| Formula | System | Theory | Remark | Lower bound on log10(r<sub>uptake</sub> on Ru(0001) / r<sub>uptake</sub> on HfO<sub>2</sub>) at 150 °C | Lower bound on log10(r<sub>uptake</sub> on Ru(0001) / r<sub>uptake</sub> on HfO<sub>2</sub>) at 250 °C | Lower bound on log10(r<sub>uptake</sub> on Ru(0001) / r<sub>uptake</sub> on HfO<sub>2</sub>) at 350 °C | log10(uptake rate on Ru(0001) / uptake rate on HfO<sub>2</sub>) at 150 °C, upper limit | log10(uptake rate on Ru(0001) / uptake rate on HfO<sub>2</sub>) at 250 °C, upper limit | log10(uptake rate on Ru(0001) / uptake rate on HfO<sub>2</sub>) at 350 °C, upper limit |
|---|---|---|---|---|---|---|---|---|---|
| pristine Ru(0001) compared to a-HfO<sub>2</sub> with a surface OH density of 6.7 per nm² | initial uptake of HfCl4 after the inhibitor 3-hexyne (100 Pa; a layer with a one-molecule gap in each cell wherever it stays), precursor at 10 Pa | transition-state theory on optB88-vdW//r2SCAN+rVV10 (no better than guessing on published processes) | r2SCAN+rVV10 missed its lab check on sticking probabilities; first steps on ideal surfaces, not a film's selectivity; one patch of a glass that a learned potential made; the limits are for a further step that takes 1 s or no time; this approach missed its lab check on selectivity; uptake on HfO2 may be too high; uptake on Ru(0001) is rough | -6.6 | -8.6 | -9.9 | -3.1 | -3.2 | -3.2 |